DFT results

HSE12s predicts that the (110) surface of La5Ga2 (space group Ibam) (14.0 Å film) has a density of states within about 0.2 eV of the Fermi energy of 0.951 states/eV per atom.

OFR2 predicts that the (001) surface of HfNi2Te3 (space group C2/m) (21.3 Å film) has a density of states within about 0.2 eV of the Fermi energy of 0.867 states/eV per atom.

r2SCAN meta-GGA gives the (100) surface of AlAg (space group P4/mmm) (10.0 Å slab) (remark: doubtful) a density of states within about 0.2 eV of the Fermi energy of 0.305 states/eV per atom.

GGA-PBEsol predicts that the (110) surface of WSnS3Se (space group Imm2) (15.3 Å film) has a density of states within about 0.2 eV of the Fermi energy of 0.394 states/eV per atom.

GGA-PBEsol gives the (11-20) surface of Ru2Mo4NbTi (space group R-3m) (11.0 Å slab) a density of states within about 0.2 eV of the Fermi energy of 1.037 states/eV per atom.

AM05 gives the (100) surface of NiLa3 (space group Pnma) (7.0 Å slab) a density of states within about 0.2 eV of the Fermi energy of 1.247 states/eV per atom.

r2SCAN+SOC predicts that La2Rh2In3 (space group C2/m) has a density of states within about 0.2 eV of the Fermi energy of 0.621 states/eV per atom.

GGA-PBEsol gives a (101) film of MoCr8 (about 8 Å thick ({310} on the underlying cubic axes)) a density of states within about 0.2 eV of the Fermi energy of 1.073 states/eV per atom.